Nb₃Ag on top of amorphous HfSiO₄
functional: r²SCAN
remark: a learned potential made the glass; this method failed a lab check: effective work function on HfO₂
eWF: 4.17 eV